[DFT-PBEsol] tetragonal Co₅Fe₄ (space group No. 139): energy of formation = 0.01 eV/atom
[DFT-r2SCAN] rhombohedral Ga₂InBSb₄ (space group No. 160): energy of formation = 0.07 eV/atom
[rev-vdW-DF2] hexagonal V₃WS₄Te₄ (space group No. 187): energy of formation = -0.58 eV/atom
[SevenNet-l3i5 (machine-learned potential)] monoclinic GaIn₃N₂As₂ (space group No. 8): energy of formation = 0.01 eV/atom
[SCAN+rVV10] tetragonal MgPb₄SeTe₄ (space group No. 139): energy of formation = -0.49 eV/atom
[rev-vdW-DF2] PtSeS (space group Pm), Pm order with 50% unlike pairs: energy of formation = -0.41 eV/atom
[DFT-PBEsol] monoclinic NbHf₃N₄ (space group No. 15): energy of formation = -1.81 eV/atom
[AM05] cubic SnZnCa₂ (space group No. 225): energy of formation = -0.49 eV/atom
[DFT-PBEsol] tetragonal RuCuSi₂ (space group No. 123): energy of formation = -0.21 eV/atom
[DFT-PBEsol] monoclinic Hf₂Cu₄Te₅S (space group No. 8): energy of formation = -0.54 eV/atom
[DFT-r2SCAN] orthorhombic SnBi₂Zr₃ (space group No. 63): energy of formation = -0.44 eV/atom
[DFT-PBEsol] monoclinic PtPd₂Y₃Li₃Si₃ (space group No. 8), chemically ordered, Cm: energy of formation = -0.78 eV/atom
[DFT-r2SCAN] Ba2GaNbO6 (space group Fm-3m): energy of formation = -2.99 eV/atom
[DFT-r2SCAN] rhombohedral Cu₃Co₃C₂ (space group No. 155) (remark: doubtful: it includes the strain energy of another functional's geometry): energy of formation = 0.35 eV/atom
[vdW-DF-C09] hexagonal Sn₃GaPd₂Sc₃ (space group No. 174): energy of formation = -0.73 eV/atom
[DFT-r2SCAN] hexagonal InHf₄C₃ (space group No. 194): energy of formation = -1.04 eV/atom